Calculated properties

Compound, Space group, System, Theory, Remark, Result
gas-phase dissociative electron attachment e⁻ + Zr(vinyl)(NMe2)3 → Zr(vinyl)(NMe2)2⁻ + NMe2, -, -, ωB97M-V//ωB97X-D3(BJ), not checked against measurements, thermochemical threshold E_th(0 K) 3.69 eV
"hydroxylated monoclinic ZrO2(-111), with 4.5 bridging OH per nm²", -, "O atom (bonded to C, and to Zr of the surface) of intact adsorbed acetone, coverage 0.75 per nm²", HSE06 ΔSCF on r²SCAN+rVV10 geometries, "its lab check passed, but had no case like this; a bond of the surface opens", BE(O 1s) relative to E_vac of the surface prior to adsorption (single-line experimental calibration) 535.22 eV; O 1s BE shift from the substrate signal 0.59 eV
"Mg+Si co-substituted rocksalt Al₀.₆₇Sc₀.₃₃N (cation-site fractions: 4.17% Mg, 4.17% Si)", -, "zero stress, one Al₂₈Sc₁₆Si₂Mg₂N₄₈ special quasirandom structure (SQS)", HSE06 on r²SCAN+rVV10 geometries, this method missed its lab check, calculated band gap (counting any defect levels) 2.53 eV
Nb, Im-3m, B migration by the interstitial mechanism, r²SCAN+rVV10 + harmonic transition-state theory on rescaled r²SCAN geometries and vibrations, the same calculation in r2SCAN missed its lab check on diffusivities, "log10 diffusivity (m²/s, T = 100 °C) -18.2; log10 diffusivity (m²/s, T = 400 °C) -13.0; log10 diffusivity (m²/s, T = 800 °C) -10.6; diffusion E_a (local Arrhenius slope, 400 °C) 0.86 eV; base-10 logarithm of the Arrhenius prefactor for diffusion in m²/s at 400 °C -6.6"
alpha-Al2O3, R-3c, "F on O's site next to N on O's site, charge -1, spin 1/2, about C1 symmetry, nucleus: Al with 5 O at 1.87 to 2.11 Å, with the most spin", HSE06 hybrid DFT, this charge is never the stable one; the isotropic part lacks core polarization, ²⁷Al Fermi contact coupling A_iso 1621 MHz; ²⁷Al dipolar hyperfine coupling b (A_∥ = a_iso + 2b) 34.3 MHz
GeSe with an amorphous structure, -, "reaction Ge-Se + NH3 → Ge-NH2 + H-Se of one molecule with one Ge-Se bond, at a single Ge–Se bond (length 2.51 Å) picked for a low-lying product, the Ge attacked having 3 Se bonded and the Se leaving having 2 Ge, angled 101° to the bond, TS", r²SCAN+rVV10, a learned potential made the glass; the attacked bond doesn't fully break, wavenumber of the imaginary mode with the remaining glass immobilised 384 1/cm; r(Ge_attacked–Se_leaving) 3.06 Å; distance between the attacked Ge and the N of the molecule 1.95 Å; distance d(N–H) between the molecule's N and the H being transferred 1.71 Å; leaving Se–transferred H separation 1.54 Å
"amorphous mixed oxide of indium, gallium and zinc in the atomic proportions 3:2:1", -, "Zn atom (neighbours O at 1.93, 1.95, 2.00 and 2.02 Å; nearest metal Ga at 3.14 Å), defect-free quenched configuration #7", r²SCAN ΔSCF, not checked against measurements; a learned potential made the glass, ΔBE(Zn 2p) relative to the Zn mean in the defect-free film 0.32 eV
Cl/Si(100) at a coverage of 10.2 nm⁻² (substrate initially bare with p(2×2) buckled dimers), -, "recoil ejection of Cl from the surface, Cl knocked outward at 0° to the surface normal, no atom higher, 1 Cl-Si bond to the substrate, 1.18 nm² supercell at 0 K", RPBE on r²SCAN geometries, the same calculation in r2SCAN missed its lab check on differences between elements' cohesive energies, frozen-geometry removal energy E_rem of neutral Cl 3.96 eV